With HSE06, we obtain for Ag$_2$InGaS$_4$ [I-4] a formation energy of -0.6 eV per atom. With PBE, we obtain for Cs$_3$Tl$_3$Bi$_2$ [Cmcm] a density of 5.74 g/cm³, an energy above competing phases of -24 meV/atom and a cohesive energy of 1.94 eV/atom. With r2SCAN+rVV10, we obtain for AuClF [Ibam] a magnetic moment of 0.0 μB per atom. With r2SCAN, we obtain for Ti$_5$InC$_4$ [R3m] a shear modulus of 137 GPa and a Young's modulus of 329 GPa. With r2SCAN, we obtain for NaReO$_3$ [R-3c] a bulk modulus of 161 GPa. With r2SCAN, we obtain for Mn$_2$GeP [P-6m2] a volume of 15 Å³ per atom. Calculations on KYTi$_2$Te$_6$ [P-31m] with r2SCAN+rVV10 yield a density of 4.70 g/cm³, an energy above competing phases of 90 meV/atom, a cohesive energy of 4.09 eV/atom and a states at Fermi level of 0.15 per eV per atom. With r2SCAN, we obtain for Li$_{13}$Cu$_2$N$_5$ [P6/mmm] a formation energy of -0.4 eV per atom. With HSE06, we obtain for GaNaTe2 [#140] a computed band gap of 0.9 eV. With r2SCAN+rVV10, we obtain for KCaInSb$_2$ [Cmme] a formation energy of -0.6 eV per atom. Calculations on Ti$_2$AgSi [P4/mmm] with r2SCAN yield a formation energy of -0.3 eV per atom. With r2SCAN, we obtain for Ca$_3$B$_2$O$_4$F$_4$ [C2] a density of 2.93 g/cm³, an energy above competing phases of 34 meV/atom and a cohesive energy of 6.08 eV/atom.